Computed values

Q: What does B2GP-PLYP-D3(BJ)//ωB97X-D3(BJ) give for the gas-phase dissociative electron attachment e⁻ + AlMe(NH2)2 → AlMe(NH2) + NH2⁻ (remark: not checked against measurements)?
A: The minimum energy thermochemically required for the reaction at 0 K is 3.93 eV.

Q: What does B2GP-PLYP-D3(BJ)//ωB97X-D3(BJ) give for the gas-phase dissociative ionization e⁻ + Rh(allyl)(CO)3 → Rh(CO)3 + allyl⁺ + 2 e⁻ (remark: not checked against measurements)?
A: The minimum energy thermochemically required for the reaction at 0 K is 10.62 eV.

Task: estimate the PBE0-D3(BJ)//ωB97X-D3(BJ) result for the gas-phase dissociative electron attachment e⁻ + Ru(CO)3(CNMe) → Ru(CO)2(CNMe)⁻ + CO (CNMe: methyl isocyanide) (remark: not checked against measurements).
Answer: minimum energy thermochemically required for the reaction at 0 K 0.64 eV

Q: What does r2SCAN-D4//ωB97X-D3(BJ) give for the gas-phase ion-pair formation e⁻ + InCl3(PMe3) → InCl3⁻ + PMe3⁺ + e⁻ (remark: not checked against measurements)?
A: The minimum energy thermochemically required for the reaction at 0 K is 6.53 eV.

Task: estimate the r2SCAN-D4//ωB97X-D3(BJ) result for the gas-phase dissociative electron attachment e⁻ + MgCp(NCO) → MgCp⁻ + NCO (remark: not checked against measurements).
Answer: minimum energy thermochemically required for the reaction at 0 K 3.96 eV

Q: What does PBE0-D3(BJ)//ωB97X-D3(BJ) give for the gas-phase dissociative electron attachment e⁻ + Ca(allyl)2 → Ca(allyl)⁻ + allyl (remark: not checked against measurements)?
A: The minimum energy thermochemically required for the reaction at 0 K is 1.67 eV.

Task: estimate the ωB97M-V//ωB97X-D3(BJ) result for the Ag⁺ + CO + 2e⁻ product channel in the electron ionization of gas-phase Ag(CO) (remark: not checked against measurements).
Answer: minimum energy thermochemically required for the reaction at 0 K 7.29 eV

Task: estimate the r2SCAN-D4//ωB97X-D3(BJ) result for the gas-phase ion-pair formation e⁻ + SiF(SH) → SiF⁺ + SH⁻ + e⁻ (remark: not checked against measurements).
Answer: minimum energy thermochemically required for the reaction at 0 K 9.09 eV

Q: What does PBE0-D3(BJ)//ωB97X-D3(BJ) give for the gas-phase dissociative electron attachment e⁻ + RuEt → Ru + C2H5⁻ (remark: not checked against measurements; a species has a lower, rearranged form; an atom's spin-orbit lowering may be too small)?
A: The minimum energy thermochemically required for the reaction at 0 K is 2.44 eV.

Q: What does ωB97M-V//ωB97X-D3(BJ) give for the gas-phase ion-pair formation e⁻ + CuF(OH) → CuF⁺ + OH⁻ + e⁻ (remark: not checked against measurements)?
A: The minimum energy thermochemically required for the reaction at 0 K is 11.45 eV.

Q: What does ωB97M-V//ωB97X-D3(BJ) give for the gas-phase dissociative electron attachment e⁻ + AuH → Au⁻ + H (remark: not checked against measurements)?
A: The minimum energy thermochemically required for the reaction at 0 K is 1.08 eV.

Task: estimate the CCSD(T)//ωB97X-D3(BJ) result for the O⁻ + YBr⁺ ion-pair channel of gas-phase YOBr under electron impact (remark: not checked against measurements).
Answer: minimum energy thermochemically required for the reaction at 0 K 11.83 eV

Task: estimate the CCSD(T)//ωB97X-D3(BJ) result for dissociative electron attachment to gas-phase CF₃OCHF₂ forming CF₃⁻ and CHF₂O (parent molecule: difluoromethyl trifluoromethyl ether) (remark: not checked against measurements).
Answer: minimum energy thermochemically required for the reaction at 0 K 2.74 eV

Q: What does PBE0-D3(BJ)//ωB97X-D3(BJ) give for the gas-phase dissociative ionization e⁻ + Ta(NtBu)H → TaH + NtBu⁺ (rearranged) + 2 e⁻ (remark: not checked against measurements; a ground state's spin is unsure; lacks the spin-orbit correction)?
A: The minimum energy thermochemically required for the reaction at 0 K is 12.15 eV.

Q: What does r2SCAN-D4//ωB97X-D3(BJ) give for the gas-phase ion-pair formation e⁻ + Et2O → CH3CH2OCH2CH2⁺ (rearranged) + H⁻ + e⁻ (parent molecule: diethyl ether) (remark: not checked against measurements)?
A: The minimum energy thermochemically required for the reaction at 0 K is 9.32 eV.

Task: estimate the PBE0-D3(BJ)//ωB97X-D3(BJ) result for dissociative electron attachment to gas-phase SeI₄ yielding SeI₃⁻ + I (remark: not checked against measurements).
Answer: minimum energy thermochemically required for the reaction at 0 K -3.01 eV

Q: What does ωB97M-V//ωB97X-D3(BJ) give for COBr⁺ formation from gas-phase COBr₂ (e⁻ + COBr₂ → COBr⁺ + Br + 2e⁻) (remark: not checked against measurements)?
A: The minimum energy thermochemically required for the reaction at 0 K is 10.61 eV.

Q: What does PBE0-D3(BJ)//ωB97X-D3(BJ) give for the gas-phase dissociative ionization e⁻ + In(iPr-fmd)2 → In(iPr-fmd) + iPr-fmd⁺ (rearranged) + 2 e⁻ (iPr-fmd: N,N'-diisopropylformamidinato) (remark: not checked against measurements)?
A: The minimum energy thermochemically required for the reaction at 0 K is 7.19 eV.

Q: What does r2SCAN-D4//ωB97X-D3(BJ) give for electron-attachment-induced CO loss from gas-phase Pd(CO)₂ giving Pd(CO)⁻ (remark: not checked against measurements)?
A: The minimum energy thermochemically required for the reaction at 0 K is 0.97 eV.

Task: estimate the B2GP-PLYP-D3(BJ)//ωB97X-D3(BJ) result for the gas-phase ion-pair formation e⁻ + BMe2(NMe2) → BMe2⁺ + NMe2⁻ + e⁻ (remark: not checked against measurements).
Answer: minimum energy thermochemically required for the reaction at 0 K 10.76 eV

Q: What does PBE0-D3(BJ)//ωB97X-D3(BJ) give for the gas-phase electron-impact dissociative ionization e + NbF₅(OH₂) → NbF₅⁺ + H₂O + 2e (remark: not checked against measurements)?
A: The minimum energy thermochemically required for the reaction at 0 K is 13.87 eV.

Q: What does B2GP-PLYP-D3(BJ)//ωB97X-D3(BJ) give for the gas-phase ion-pair formation e⁻ + Rh(O2CH) → Rh⁺ + O2CH⁻ + e⁻ (remark: not checked against measurements; an atom's spin-orbit lowering may be too small)?
A: The minimum energy thermochemically required for the reaction at 0 K is 7.60 eV.

Q: What does PBE0-D3(BJ)//ωB97X-D3(BJ) give for the gas-phase ion-pair formation e⁻ + Mo(iPrCp)2H → Mo(iPrCp)H⁺ + iPrCp⁻ + e⁻ (remark: not checked against measurements; a ground state's spin is unsure)?
A: The minimum energy thermochemically required for the reaction at 0 K is 9.28 eV.

Task: estimate the B2GP-PLYP-D3(BJ)//ωB97X-D3(BJ) result for the gas-phase dissociative ionization e⁻ + InBr3(SMe2) → InBr3 + Me2S⁺ + 2 e⁻ (remark: not checked against measurements).
Answer: minimum energy thermochemically required for the reaction at 0 K 9.69 eV

Task: estimate the r2SCAN-D4//ωB97X-D3(BJ) result for the gas-phase dissociative electron attachment e⁻ + Sb(CF3)Cl2 → Sb(CF3)Cl + Cl⁻ (remark: not checked against measurements).
Answer: minimum energy thermochemically required for the reaction at 0 K -0.21 eV

Q: What does PBE0-D3(BJ)//ωB97X-D3(BJ) give for the gas-phase electron-impact dissociative ionization MoBr₃ + e⁻ → Br⁺ + MoBr₂ + 2e⁻ (remark: not checked against measurements)?
A: The minimum energy thermochemically required for the reaction at 0 K is 15.08 eV.

Q: What does r2SCAN-D4//ωB97X-D3(BJ) give for the gas-phase dissociative electron attachment e⁻ + SbHMe → SbMe⁻ + H (remark: not checked against measurements)?
A: The minimum energy thermochemically required for the reaction at 0 K is 1.64 eV.

Task: estimate the ωB97M-V//ωB97X-D3(BJ) result for the gas-phase dissociative electron attachment e⁻ + CFClBrI → CFClI⁻ + Br (remark: not checked against measurements).
Answer: minimum energy thermochemically required for the reaction at 0 K 0.14 eV

Task: estimate the ωB97M-V//ωB97X-D3(BJ) result for the gas-phase ion-pair formation e⁻ + SiMe(CF3) → SiMe⁺ + CF3⁻ + e⁻ (remark: not checked against measurements).
Answer: minimum energy thermochemically required for the reaction at 0 K 8.21 eV

Q: What does PBE0-D3(BJ)//ωB97X-D3(BJ) give for the gas-phase electron-impact dissociative ionization ScCl₃(PH₃) + e⁻ → Cl⁺ + ScCl₂(PH₃) + 2e⁻ (remark: not checked against measurements)?
A: The minimum energy thermochemically required for the reaction at 0 K is 18.14 eV.

Task: estimate the ωB97M-V//ωB97X-D3(BJ) result for ion-pair production in the gas phase (e + BH(OH₂) → H₂O⁺ + BH⁻ + e) (remark: not checked against measurements; a structure keeps a stray imaginary mode; the neutral has a lower form).
Answer: minimum energy thermochemically required for the reaction at 0 K 12.68 eV

Task: estimate the ωB97M-V//ωB97X-D3(BJ) result for the gas-phase dissociative electron attachment e⁻ + 4-MeC6H4NH2 → C6H6N (SMILES Nc1cc[c]cc1) + CH3⁻ (parent molecule: 4-methylaniline) (remark: not checked against measurements).
Answer: minimum energy thermochemically required for the reaction at 0 K 4.43 eV